DFT results

DFT (LDA) run on Fe4Ni [Fmmm, no. 69], biaxially strained by -0.5% in the (001) plane finished: a-axis length = 2.794 angstrom, length of lattice vector b = 3.817 angstrom, cell length c = 19.31 angstrom, D_calc = 9.098 g/cm3, nearest-neighbor distance averaged over all atoms = 2.365 angstrom, shortest Ni–neighbor distance in the first coordination shell = 2.365 angstrom
DFT-PBE run on Al3P2As [P3m1, no. 156], uniaxial [1-100] strain of +1.5% finished: a-axis length = 3.977 angstrom, cell length c = 19.36 angstrom, D_calc = 2.754 g/cm3, nearest-neighbor distance averaged over all atoms = 2.409 angstrom, shortest As–neighbor distance in the first coordination shell = 2.443 angstrom, longest As–X distance (X = first-shell neighbor) = 2.484 angstrom
DFT-PBEsol run on Ga4AlP4As [Imm2, no. 44] finished: a-axis length = 3.881 angstrom, length of lattice vector b = 3.882 angstrom, cell length c = 27.40 angstrom, D_calc = 4.060 g/cm3, nearest-neighbor distance averaged over all atoms = 2.369 angstrom, shortest Al–neighbor distance in the first coordination shell = 2.369 angstrom
DFT-r2SCAN run on zirconium germanate [P21/m, no. 11], 6 GPa finished: a-axis length = 6.942 angstrom, length of lattice vector b = 3.570 angstrom, cell length c = 5.861 angstrom, D_calc = 5.783 g/cm3, nearest-neighbor distance averaged over all atoms = 1.855 angstrom, average nearest-neighbor distance at the 6-coordinate Ge site = 2.004 angstrom